With GGA-PBE, we obtain for Pb3SSeTe (space group P3m1) a calculated largest energy gap near the Fermi level of 0.573 eV and a calculated energy separation between the highest filled and lowest empty states of 0.573 eV.
Calculations on BaSrF4 (space group P4/mmm) with PBE0 yield a calculated E_gap of 9.40 eV.
Calculations on SnSiC₂(112̄0) surface (space group R3m) (5.0 Å thick film) with HSE06@PBE yield a calculated E_gap of 0.79 eV.
Calculations on an atomically thin sheet of MoSTe (space group P3̄m1) (layer count 1) with optB88-vdW (remark: doubtful: it includes the strain energy of another functional's geometry) yield a ΔEf of -0.44 eV atom⁻¹.